Calculated properties

Formula & System & Theory & Remark & Result \\
\hline
AlCl overlayer on the Al/Cu-terminated θ-CuAl$_{2}$(101) surface & A = 1.41 nm² & rev-vdW-DF2 & not checked against measurements & average binding energy per adsorbate at 0.7 per nm², with negative meaning bound -1.90 eV; average binding energy per adsorbate at 4.3 per nm², with negative meaning bound -1.99 eV; average binding energy per adsorbate at 5.7 per nm², with negative meaning bound -1.99 eV; average binding energy per adsorbate at 7.1 per nm², with negative meaning bound -1.99 eV; average binding energy per adsorbate at 8.5 per nm², with negative meaning bound -1.97 eV; average binding energy per adsorbate at 9.9 per nm², with negative meaning bound -1.89 eV \\
an adlayer of CH3 on Al-terminated Ni2Al3(10-11) & 1.21 nm² cell & r²SCAN+rVV10//rev-vdW-DF2 & not checked against measurements; the surface itself rearranges; may be far too high, as forms that rebuild the surface were set aside & average binding energy per adsorbate at 11.6 per nm², with negative meaning bound -1.67 eV \\
1,5-cyclooctadiene (cod) adlayer on Rh(100) & 1.16 nm² cell, cod: 1,5-cyclooctadiene & r²SCAN+rVV10//rev-vdW-DF2 & not checked against measurements; lies above a mixture of thinner and denser layers in rev-vdW-DF2 & average binding energy per adsorbate at 2.6 per nm², with negative meaning bound -2.25 eV \\
NO adlayer on the Si/Ti-terminated Ti$_{5}$Si$_{3}$(0001) surface & A = 1.44 nm² & optB88-vdW//rev-vdW-DF2 & not checked against measurements; the surface itself rearranges; at best metastable in rev-vdW-DF2; the program warned about an electronic state & average binding energy per adsorbate at 8.3 per nm², with negative meaning bound -2.86 eV \\
adlayer of cod on Al/Cu-terminated η2-CuAl(001) (axes b < c < a) & 1.23 nm² cell, cod: 1,5-cyclooctadiene & optB88-vdW//rev-vdW-DF2 & not checked against measurements & average binding energy per adsorbate at 0.8 per nm², with negative meaning bound -1.54 eV; average binding energy per adsorbate at 1.6 per nm², with negative meaning bound -1.57 eV; average binding energy per adsorbate at 2.4 per nm², with negative meaning bound -1.53 eV \\
Al-terminated NiAl(100) with an adlayer of AlCl & A = 1.0 nm² & optB88-vdW//rev-vdW-DF2 & not checked against measurements; at best metastable in rev-vdW-DF2; a forced packing, past saturation & average binding energy per adsorbate at 12.1 per nm², with negative meaning bound -1.41 eV \\